First-principles data

Calculations on the 119Sn nuclear gamma resonance (NGR) spectrum of tetragonal Na2CdSnS4 [I-4] with r2SCAN+rVV10 yield an isomer shift against CaSnO3 or SnO2 (Sn) of 1.26 mm/s, a quadrupole splitting (Sn) of -0.47 mm/s, a field gradient Vzz (Sn) of 5.68 ×10²¹ V/m² and a field gradient's asymmetry (Sn) of 0.00.

With r2SCAN, we obtain for the 119Sn nuclear gamma resonance (NGR) spectrum of hexagonal GdAuSn [P63mc] an isomer shift against CaSnO3 or SnO2 (Sn) of 1.74 mm/s, a quadrupole splitting (Sn) of -0.69 mm/s, a field gradient Vzz (Sn) of 8.35 ×10²¹ V/m² and a field gradient's asymmetry (Sn) of 0.01.

With r2SCAN, we obtain for the 119Sn Mössbauer spectrum of ZrTiSn [P4/nmm] an isomer shift against CaSnO3 or SnO2 (Sn) of 1.66 mm/s, a quadrupole splitting (Sn) of 0.19 mm/s, a field gradient Vzz (Sn) of -2.29 ×10²¹ V/m² and a field gradient's asymmetry (Sn) of 0.00.

Calculations on the 119Sn Mössbauer spectrum of Na2SnHBr5 [Cmc21] with r2SCAN+rVV10 yield an isomer shift against CaSnO3 or SnO2 (Sn) of 4.18 mm/s, a quadrupole splitting (Sn) of 0.69 mm/s, a field gradient Vzz (Sn) of -8.28 ×10²¹ V/m² and a field gradient's asymmetry (Sn) of 0.01.

Calculations on the 119Sn nuclear gamma resonance (NGR) spectrum of hexagonal Rh2SnBi [P-6m2] with r2SCAN yield an isomer shift against CaSnO3 or SnO2 (Sn) of 1.78 mm/s, a quadrupole splitting (Sn) of -0.74 mm/s, a field gradient Vzz (Sn) of 8.87 ×10²¹ V/m² and a field gradient's asymmetry (Sn) of 0.00.

With r2SCAN, we obtain for the 119Sn nuclear gamma resonance (NGR) spectrum of triclinic Mn3Fe2Sn(PO4)6 [P1] an isomer shift against CaSnO3 or SnO2 (Sn) of -0.20 mm/s, a quadrupole splitting (Sn) of 0.38 mm/s, a field gradient Vzz (Sn) of -4.18 ×10²¹ V/m² and a field gradient's asymmetry (Sn) of 0.74.

Calculations on the 119Sn Mössbauer spectrum of Zr3Sn [Pmmn] with r2SCAN yield an isomer shift against CaSnO3 or SnO2 (Sn) of 1.51 mm/s, a quadrupole splitting (Sn) of 0.38 mm/s, a field gradient Vzz (Sn) of 3.96 ×10²¹ V/m² and a field gradient's asymmetry (Sn) of 0.98.

Calculations on the 119Sn nuclear gamma resonance (NGR) spectrum of orthorhombic Mg5Sn2Si2 [Cmce] with r2SCAN yield an isomer shift against CaSnO3 or SnO2 (Sn) of 2.35 mm/s, a quadrupole splitting (Sn) of 1.56 mm/s, a field gradient Vzz (Sn) of -18.7 ×10²¹ V/m² and a field gradient's asymmetry (Sn) of 0.26.

Calculations on the 119Sn nuclear gamma resonance (NGR) spectrum of hexagonal Hf6Sn2P [P-62m] with r2SCAN yield an isomer shift against CaSnO3 or SnO2 (Sn) of 1.61 mm/s, a quadrupole splitting (Sn) of -0.67 mm/s, a field gradient Vzz (Sn) of 8.08 ×10²¹ V/m² and a field gradient's asymmetry (Sn) of 0.00.

Calculations on the 119Sn nuclear gamma resonance (NGR) spectrum of orthorhombic Y2Zn3Sn [Fmmm] with r2SCAN yield an isomer shift against CaSnO3 or SnO2 (Sn) of 1.71 mm/s, a quadrupole splitting (Sn) of -0.18 mm/s, a field gradient Vzz (Sn) of 2.14 ×10²¹ V/m² and a field gradient's asymmetry (Sn) of 0.23.

Calculations on the 119Sn Mössbauer spectrum of LaCuSn [F-43m] with r2SCAN yield an isomer shift against CaSnO3 or SnO2 (Sn) of 1.86 mm/s and a quadrupole splitting (Sn) of 0.00 mm/s.

Calculations on the 119Sn nuclear gamma resonance (NGR) spectrum of rhombohedral YRh4GaSn2 [R-3m] with r2SCAN yield an isomer shift against CaSnO3 or SnO2 (Sn) of 1.44 mm/s, a quadrupole splitting (Sn) of -1.20 mm/s, a field gradient Vzz (Sn) of 14.5 ×10²¹ V/m² and a field gradient's asymmetry (Sn) of 0.00.

Calculations on the 119Sn nuclear gamma resonance (NGR) spectrum of tetragonal Ni5SnAs [P4/mmm] with r2SCAN yield an isomer shift against CaSnO3 or SnO2 (Sn) of 1.28 mm/s, a quadrupole splitting (Sn) of 0.20 mm/s, a field gradient Vzz (Sn) of -2.36 ×10²¹ V/m² and a field gradient's asymmetry (Sn) of 0.00.

With r2SCAN, we obtain for the 119Sn nuclear gamma resonance (NGR) spectrum of tetragonal Ag9In2Sn [P4/mmm] an isomer shift against CaSnO3 or SnO2 (Sn) of 2.11 mm/s and a quadrupole splitting (Sn) of -0.12 mm/s.

Calculations on the 119Sn nuclear gamma resonance (NGR) spectrum of tetragonal MgCoSn4 [I4/mcm] with r2SCAN yield an isomer shift against CaSnO3 or SnO2 (Sn) of 2.35 mm/s, a quadrupole splitting (Sn) of 0.61 mm/s, a field gradient Vzz (Sn) of -7.15 ×10²¹ V/m² and a field gradient's asymmetry (Sn) of 0.48.

With r2SCAN, we obtain for the 119Sn nuclear gamma resonance (NGR) spectrum of monoclinic La2AgSn [P21/m] an isomer shift against CaSnO3 or SnO2 (Sn) of 1.88 mm/s, a quadrupole splitting (Sn) of -0.26 mm/s, a field gradient Vzz (Sn) of 3.12 ×10²¹ V/m² and a field gradient's asymmetry (Sn) of 0.15.